Simulation summary

G0W0 with spin-orbit coupling predicts that SnTlIF2 in #8 has a calculated band gap of 3.91 eV. r2SCAN meta-GGA predicts that NiLaAs in #194 has a calculated band gap of 0.00 eV. r²SCAN+rVV10 predicts that L21 InTiCu2 has a calculated band gap of 0.00 eV. HSE06 hybrid DFT predicts that Ga3AsS3 in Pc has a calculated band gap of 2.62 eV.